First-principles data

According to PBEsol ΔSCF on r2SCAN+rVV10 geometries, a Cl atom (in Cl2H2HfN; bonded to Hf; accepting an H bond from N; one of 2 alike) of the adsorbed product of the step N-HfCl3* + NH3 → N-HfCl2(NH2)* + HCl (earlier: HfCl4 binds at N-H and loses Cl as HCl) on (0001) surface of β-Si3N4 with NH2 and NH coverages of 6.0 and 6.0 nm⁻² (coverage = 0.67/nm2) (remark: its lab check passed, but had no case like this; the product may have lower forms) has a core-level Cl 2p3/2 binding energy (from the vacuum level of the adsorbate-free surface, calibrated to one measured line) of 201.64 eV.
At the r2SCAN+SOC + Boltzmann transport with a constant mean free path level, orthorhombic GeHfRh (space group Pnma) (crystal structure from r2SCAN, cell edges b, a, c in order of increasing length) (remark: the same calculation in r2SCAN missed its lab check) shows an apparent carrier density from the size of the mean Hall coefficient at 295 K of 7.63 ×10²² cm⁻³ and a Hall mobility at 295 K per nm of mean free path of 0.474 cm²/(V s).
At the one-shot HSE06 on r2SCAN+rVV10 orbitals and geometries level, an unsupported 6-cation-layer (100) slab cleaved from ferroelectric o-HfO2 (Pca21) (polar direction c, at the film's own equilibrium in-plane lattice, areas of the bulk-truncated cell, no surface passivation) (remark: not checked against measurements; the film left that phase as it relaxed, and what it became depends on the search) shows an excess energy per surface area (mean of both faces, relative to the crystal) of 1.099 J/m² and an energy relative to the bulk monoclinic (P21/c) phase of 360.8 meV per cation.
At the HSE06 level, regular In-O bond near the a-Al2O3/a-InGaZnO4 interface (3.3 Å into the amorphous InGaZnO4 from interface 2, total charge 0, reaction: In-O + H2 → In-H + H-O) (remark: one path at one site in one model; may include a change elsewhere in the stack; not checked against measurements) shows a forward barrier of 0.95 eV.
According to ωB97M-V without VV10//ωB97X-D3(BJ), gaseous Ga(CH2Ph)Cl2 (name: (benzyl)dichlorogallium) has a dipole moment of 2.81 D.
According to ωB97X-D3(BJ), the gas-phase abstraction IrF6 + SiH3 → IrF5 + SiH3F (remark: a ground state's spin is unsure) has a Hirshfeld charge on the Ir in the first product of 0.84 e.
At the r2SCAN level, an O atom (bonded to 1 In and 2 Ga; 1.61 Å from the defect) at interstitial H (charge -1; as a hydroxyl; nearest metals Zn at 2.4 Å, Ga at 2.5 Å, Ga at 2.6 Å, In at 2.8 Å and Ga at 2.8 Å) in amorphous In-Ga-Zn-O (In:Ga:Zn = 2:1:2) (remark: not checked against measurements; a learned potential made the glass; the structure isn't a minimum in HSE06; it may ionize in a larger cell; metals trap two of the electrons, and in HSE06 such forms are almost never as stable as charge +1; includes a lasting rearrangement of the glass; without the cell's charged background, about 0.2 eV higher per unit of positive charge; with the core hole its sign may differ) shows an initial-state O 1s binding-energy shift (relative to its element's mean in the defect-free film) of -0.22 eV and an initial-state O 1s binding-energy shift (relative to the same atom without the defect) of 0.27 eV.
At the PBEsol ΔSCF on r2SCAN+rVV10 geometries level, a surface O atom (bonded to Si, and to Zr of the adsorbate; 0.1 Å above the adsorbate-free surface's top heavy atom) beside reacted Zr(NEt2)4 (turned into C16H42N4Zr (with H2 from the slab, on O)) on α-cristobalite SiO2(101) slab with single (Q3) silanols at a coverage of 4.9 nm⁻² (coverage = 0.61/nm2) (remark: its lab check passed, but had no case like this; other products may be lower) shows a core-level O 1s binding energy (from the vacuum level of the adsorbate-free surface, calibrated to one measured line) of 536.28 eV and a core-level O 1s binding-energy shift (relative to the substrate's own line) of -1.66 eV.
At the ωB97M-V//ωB97X-D3(BJ) level, the gas-phase dissociative ionization e⁻ + MeCHO → CH2CHO⁺ (rearranged) + H + 2 e⁻ (parent molecule: acetaldehyde) shows a thermochemical threshold energy at 0 K of 13.07 eV.
According to HSE06, interstitial O in a non-crystalline In-Ga-Zn mixed oxide (In:Ga:Zn = 1:3:6 by moles of metal) (at a site where it rests at charge 0 as a peroxide ion, with O bonded to Ga at 1.93 Å, Ga at 1.95 Å, and O bonded to Zn at 1.97 Å, Zn at 2.05 Å, Fermi level at the conduction band minimum, against ½O2) (remark: a learned potential made the glass; not checked against measurements, and a related check on crystals missed; one site in one model) has a formation energy (charge 0) of 0.96 eV and a formation energy (charge -2) of -1.46 eV.
According to r2SCAN+SOC + Boltzmann transport with a constant mean free path, rhombohedral AuNi3Si6 (space group R-3m) (geometry optimized at the r²SCAN level) (remark: the same calculation in r2SCAN missed its lab check; so anisotropic that a polycrystal's value can lie far from the mean) has an ordinary weak-field Hall coefficient at 295 K (negative if electron-like) (field along a) of 2.37 ×10⁻¹⁰ m³/C, an ordinary weak-field Hall coefficient at 295 K (negative if electron-like) (field along c) of 2.30 ×10⁻¹⁰ m³/C and an ordinary weak-field Hall coefficient at 295 K (negative if electron-like) (averaged over directions) of 2.35 ×10⁻¹⁰ m³/C.
According to r2SCAN+rVV10, the reaction Si-H* + SiH4 → Si-SiH3* + H2 on Si(100)-2×1:H, with a single H on every dimer atom (in-plane cell area 1.18 nm²) (remark: this method missed its lab check on barriers) has an activation barrier (from the adsorbed state) of 2.47 eV and a transition-state energy (relative to the separated reactants) of 2.28 eV.
At the CCSD(T)//PBE0-D3(BJ) level, the gas-phase reaction Be(OtBu)2 → Be(OH)(OtBu) + Me2C=CH2 (remark: not checked against measurements) shows a reaction enthalpy at 298 K of 56.8 kJ/mol.
At the r2SCAN level, an O atom (bonded to 1 In and 3 Zn; 2.69 Å from the defect) at interstitial H (charge -1; as H on metal; nearest metals In at 1.7 Å, Zn at 2.4 Å, Zn at 2.4 Å, Zn at 2.5 Å and In at 2.8 Å) in amorphous In-Ga-Zn-O (In:Ga:Zn = 3:1:2) (remark: such values missed their lab check; a learned potential made the glass; usually not the lowest form at this charge) shows a quadrupole coupling C_Q of ¹⁷O of 4.06 MHz and a field-gradient asymmetry η of 0.74.
According to r2SCAN, an O atom (bonded to 3 Ga; 2.46 Å from the defect) at an O vacancy holding two H (charge 0; as two H on metals; the missing O was bonded to 3 Ga; nearest metals Ga at 1.9 Å, Ga at 2.0 Å, Ga at 2.4 Å, Ga at 3.3 Å and Ga at 3.4 Å) in amorphous GaZnO_x (Ga/Zn = 2/1) (remark: not checked against measurements; a learned potential made the glass; with the core hole its sign may differ) has an initial-state O 1s binding-energy shift (relative to its element's mean in the defect-free film) of 0.07 eV and an initial-state O 1s binding-energy shift (relative to the same atom without the defect) of 0.15 eV.
According to HSE06 (partly with r2SCAN force constants) + T-matrix and Boltzmann transport, a substitutional Rh atom (Rh_{Ge}) in diamond-cubic germanium (defects of charge -1 at 1 × 10²⁰ cm⁻³, no scattering by free electrons or holes) (remark: the same calculation in r2SCAN missed its lab check on dopants that give free carriers; rough, as its electronic state depends on the k-points; rough, as an atom is too loosely held to be harmonic; the force constants are rough) has a lattice thermal conductivity at 300 K (free paths limited by boundaries to 20 nm) of 6.52 W/(m K), a lattice thermal conductivity at 300 K (free paths limited by boundaries to 100 nm) of 11.8 W/(m K) and a lattice thermal conductivity at 300 K (free paths limited by boundaries to 1000 nm) of 16.4 W/(m K).